Q: What does r²SCAN give for an O atom (bonded to 1 In, 1 Ga and 2 Zn; 2.51 Å from the defect) at an O vacancy holding two H (charge +2; as one H on metal and a hydroxyl; the missing O was bonded to 2 In, 1 Ga and 1 Zn; nearest metals Ga at 1.7 Å, Zn at 2.0 Å, In at 2.6 Å, In at 2.9 Å and Ga at 3.1 Å) in amorphous InGaZnO4 of low density (5.53 g/cm³) (remark: not checked against measurements; a learned potential made the glass; without the cell's charged background, about 0.2 eV higher per unit of positive charge; with the core hole its sign may differ)?
A: The initial-state O 1s core-level binding energy shift relative to the O average in the defect-free film is 0.32 eV and the initial-state O 1s core-level binding energy shift relative to the same atom in the defect-free structure is 0.25 eV.

Q: What does RPBE give for diffusion of the Ni self-interstitial along the (101) twin boundary in MnP-type NiSi (remark: not checked against measurements)?
A: The migration energy along [010] is 0.19 eV.

Q: What does transition-state theory on optB88-vdW//r2SCAN+rVV10 (no better than guessing on published processes) give for the initial uptake of (2,4-dimethylpentadienyl)(ethylcyclopentadienyl)ruthenium after the inhibitor butylphosphonic acid (100 Pa; a full layer wherever it stays) on bare Ru(0001) vs. a-SiO2 (4.1 OH/nm²) (at 10 Pa precursor) (remark: r2SCAN+rVV10 missed its lab check on sticking probabilities; first steps on ideal surfaces, not a film's selectivity; one patch of a glass that a learned potential made; the slab has a lower form; this approach missed its lab check on selectivity; uptake on Ru(0001) may be too low; uptake on SiO2 is rough)?
A: The log10[uptake rate on Ru(0001) / uptake rate on SiO2] at 150 °C is -68.6 and the log10[uptake rate on Ru(0001) / uptake rate on SiO2] at 250 °C is -54.7.

Q: What does a collision-limit estimate on CCSD(T)//PBE0-D3(BJ) give for the gas-phase reaction MoCpH(CO)3 → MoCp(CO)3 + H (remark: not checked against measurements)?
A: The log10 k_∞ (s⁻¹), upper bound, 200 °C is -15.2, the log10 k_∞ (s⁻¹), upper bound, 300 °C is -9.7 and the log10 k_∞ (s⁻¹), upper bound, 400 °C is -5.9.

Task: estimate the TASK on r2SCAN geometries result for ZnO (hexagonal, P63mc) with 6.25% F occupancy on the O site (2.6×10²¹ cm⁻³) (periodically repeated neutral dopants, lattice constants fixed at the undoped r2SCAN values, no SOC) (remark: not checked against measurements).
Answer: ΔE_V on doping (host-core aligned) -0.010 eV, spectral weight retained by the valence band edge 83 %, F character of the VBM 0.1 %, energy shift of the bottom of the conduction band on doping, with the cores of the host atoms lined up -0.268 eV, spectral weight P_Km(k) of the conduction band edge state 98 % and atom-projected weight of F at the conduction band edge E_C 1.6 %

Q: What does r2SCAN ΔSCF give for N on the S site next to F on the S site (N(S)–F(S)) in 2H-molybdenum(IV) sulfide (2H polytype, at the measured lattice, charge 0, atom: F with 3 Mo at 2.27 Å and 1 N at 2.41 Å, part of the defect) (remark: such values missed their lab check, which had only other elements)?
A: The F 1s binding energy minus that of fluorine substituting for sulfur in charge state -1 is 1.24 eV, the initial-state F 1s binding-energy shift with respect to the F_S defect with charge -1 is 1.23 eV and the F 1s XPS shift due to final-state effects (referenced to fluorine substituting for sulfur in the -1 charge state) is 0.01 eV.

Task: estimate the binary-encounter-Bethe (BEB) theory on Hartree-Fock orbitals with an ωB97M-V threshold result for gaseous WCl5(OH2) (name: aquapentachlorotungsten) (remark: not checked against measurements; its ionization threshold is unsure; Hartree-Fock's electronic state may differ from DFT's).
Answer: total electron ionization (EI) cross-section maximum 21.1 Å² and peak position of the electron-impact ionization cross section 74 eV

Task: estimate the r2SCAN+rVV10 result for a surface O atom (bonded to 3 Ti; 3.5 Å below the surface's top heavy atom) of hydroxylated anatase TiO2(001), with 4.7 terminal OH per nm² (remark: the real surface's full reconstruction is left out).
Answer: shortest O-Ti bond distance 1.93 Å and maximum O–Ti bond length 2.03 Å

Task: estimate the ωB97M-V//ωB97X-D3(BJ) result for the gas-phase dissociative ionization e⁻ + GaH2(OtBu) → GaH(OtBu)⁺ + H + 2 e⁻ (remark: not checked against measurements).
Answer: E_th (thermochemical, 0 K) 10.01 eV

Task: estimate the rev-vdW-DF2 with HSE06 band edges result for an interstitial Mn atom (Mn(i)) in m-hafnium dioxide (Δμ_i = 0 for all elements, relative to the elemental phases) (remark: a lower state may be missing; not checked against measurements).
Answer: E_form (E_F at midgap) 1.61 eV and q minimizing the formation energy E_f(q) at E_F = E_g/2 above the VBM 2 e

Q: What does HSE give for a Si dangling bond (backed by three N) with added S near the interface of SiO2 on Si3N4 (2.0 angstroms inside the Si3N4 (amorphous) from interface 1) (remark: one site in one model; this method missed its lab check)?
A: The isotropic S-33 hyperfine coupling constant of the atom with the largest spin density, charge state 0 is 23.5 MHz.

Task: estimate the harmonic transition-state theory on r2SCAN+rVV10//rev-vdW-DF2 result for the surface reaction BHN(C(CH3)(NCH3))(CH3)(ads) → BN(C(CH3)(NCH3))(CH3)(ads) + H(ads) on Ru(0001) (remark: the same calculation in rev-vdW-DF2 missed its lab check on barriers).
Answer: log10(k_f/s⁻¹) at 200 °C 11.7, log10(k_f/s⁻¹) at 300 °C 12.1, log10(k_f/s⁻¹) at 400 °C 12.3 and log10 of the reverse rate constant in s⁻¹ at 300 °C, per site at unit coverages 10.0

Q: What does r2SCAN+rVV10 give for the band of the bend of OH bonded to Si (mixed with the Si-O stretch of OH bonded to Si; motion of the slab's own bonds; one mode per cell) at the reacting site after the step O-H* + SiCl4 → O-SiCl3* + HCl on amorphous SiO2 surface carrying 4.1 × 10¹⁴ OH/cm² (1.5 nm² supercell) (remark: such values missed their lab check in r2SCAN+rVV10; one small patch, and a learned potential made the glass; the product may have lower forms; less sure, as it couples to atoms that were held)?
A: The band position (harmonic approximation) is 950 1/cm.

Task: estimate the a collision-limit estimate on ωB97M(2)//PBE0-D3(BJ) result for the gas-phase reaction AlH2(NHtBu) → AlH2 + NHtBu (remark: not checked against measurements).
Answer: log10 k_∞ (s⁻¹), upper bound, 200 °C -28.8, log10 k_∞ (s⁻¹), upper bound, 300 °C -20.4 and log10 k_∞ (s⁻¹), upper bound, 400 °C -14.6

Q: What does HSE06 ΔSCF on r2SCAN+rVV10 geometries give for a C atom (bonded to O and Mo; C-O 1.14 Å, C-Mo 2.07 Å; one of 3 alike) of intact adsorbed Mo(CO)6 on bare Si(100) p(2×2) surface with tilted dimers (surface concentration Γ = 0.85 nm⁻²) (remark: its lab check passed, but had no case like this; at best metastable, as a reacted form is lower; less sure, as electrons probably drifted into a level that the hole pulls down)?
A: The E_B(C 1s) (adsorbate-free surface E_vac = 0, calibrated to one experimental line) is 292.54 eV.

Task: estimate the HSE result for P on the O site (P(O)) in MgO (magnesia) (Fm-3m) (charge 0, spin 1/2, about D3d symmetry, nucleus: O with 6 Mg at 2.09 to 2.18 Å, 3.01 Å from the atom with the most spin, mean of 6 alike).
Answer: ¹⁷O A_iso -17.4 MHz, ¹⁷O anisotropic HFCC A_aniso (A∥ = A_iso + 2A_aniso) -6.70 MHz, ¹⁷O C_Q -0.51 MHz, η_EFG 0.27, atomic spin population (Voronoi partitioning) 0.041 electrons and PAW-sphere s spin population of the atom 0.002 electrons